DFT results

## SiH(NMe2)3 adsorbed on TiN(111), with a full layer of O in the places of the next N, intact molecule, surface coverage 1.08 nm^-2
rev-vdW-DF2 results
remark: an idealized termination; at best metastable, as a reacted form is lower in r2SCAN+rVV10; a bond of the surface opens
length of the shortest adsorbate-to-surface N-Ti bond: 2.28 angstrom

## N₂H₄ on the clean rutile TiO₂(110) surface, intact molecule, surface coverage 0.87 nm^-2
r²SCAN+rVV10 results
length of the shortest adsorbate-to-surface N-Ti bond: 2.35 angstrom
smallest H-acceptor separation among adsorbate-donated N-H···O hydrogen bonds: 2.29 angstrom
largest change in N-N bond length on adsorption: 0.019 angstrom
largest-magnitude change in N-H bond length on adsorption (signed): 0.012 angstrom